First-principles data

* zinc-blende mercury telluride: PET-OMat, harmonic, on a structure that the potential relaxed and DFT didn't TO phonon wavenumber at the Brillouin zone centre 102 cm⁻¹; vs experiment: zone-centre TO phonon = 116 cm⁻¹ (zincblende, 300 K)
* zinc selenide: GGA-PBE TO phonon wavenumber at the Brillouin zone centre 194 cm⁻¹; vs experiment: zone-centre TO phonon = 209 cm⁻¹ (zincblende, bulk sample)
* cubic SrF2 [Fm-3m]: r2SCAN+D3 TO phonon wavenumber at the Brillouin zone centre 226 cm⁻¹; vs experiment: zone-centre TO phonon = 223 cm⁻¹ (fluorite, 298 K)
* monoclinic gallium telluride [C2/m]: r2SCAN+D3 (remark: the highest polar mode's) TO phonon wavenumber at the Brillouin zone centre 277 cm⁻¹
* sodium iodide [Fm-3m]: rev-vdW-DF2 TO phonon wavenumber at the Brillouin zone centre 118 cm⁻¹; vs experiment: zone-centre TO phonon = 120 cm⁻¹ (NaCl structure, 100 K, inelastic neutron scattering)
* silicon: PBE+D3 TO phonon wavenumber at the Brillouin zone centre 517 cm⁻¹, long-wavelength LO phonon frequency ωLO 517 cm⁻¹; vs experiment: zone-centre TO phonon = 520 cm⁻¹ (bulk, zero pressure, Raman), zone-centre LO phonon = 63 meV (300 K)
* β-potassium sulfate: B3LYP (remark: the highest polar mode's) TO phonon wavenumber at the Brillouin zone centre 1144 cm⁻¹
* tetragonal BiOBr [P4/nmm]: HSE (remark: the highest polar mode's) TO phonon wavenumber at the Brillouin zone centre 499 cm⁻¹